* initially bare TiN(100), after replacing 1.4 N per nm² by 3 Cl each, 0.71 nm² cell: r²SCAN+rVV10 (remark: from a provisional projection) mean ICOHP of the intact back bonds to N before the modification (surface Ti bonded to 1 Cl of the added atoms) -3.54 eV, mean ICOHP of the intact back bonds to N after the modification (surface Ti bonded to 1 Cl of the added atoms) -3.49 eV
* initially clean cubic TaN(100) after adsorption of 20.8 F atoms per nm², 0.77 nm² cell: r²SCAN+rVV10 (remark: a rebuilt layer, which a real surface needn't reach; from a provisional projection; r2SCAN+rVV10's magnetism here may be an artefact; the slab may be too thin; the starting surface has a lower form) mean ICOHP of the intact back bonds to N before the modification (lifted surface Ta bonded to 1 F of the added atoms) -3.29 eV, mean ICOHP of the intact back bonds to N after the modification (lifted surface Ta bonded to 1 F of the added atoms) -4.01 eV
* initially bare AlN(10-10), after replacing 3.2 N per nm² by 3 Br each, 0.93 nm² cell: r²SCAN+rVV10 (remark: a rebuilt layer, which a real surface needn't reach; from a provisional projection) mean ICOHP of the intact back bonds to N before the modification (surface Al bonded to 1 Br of the added atoms) -5.92 eV, mean ICOHP of the intact back bonds to N after the modification (surface Al bonded to 1 Br of the added atoms) -5.79 eV
* F-exchanged β-Si3N4(0001) (initially 6.0 OH and 6.0 NH per nm², 4.0 OH per nm² replaced by F), 1.50 nm² cell: r²SCAN+rVV10 (remark: from a provisional projection; the starting surface has a lower form) mean ICOHP of the intact back bonds to N before the modification (surface Si bonded to 1 F of the added atoms) -8.18 eV, mean ICOHP of the intact back bonds to N after the modification (surface Si bonded to 1 F of the added atoms) -8.37 eV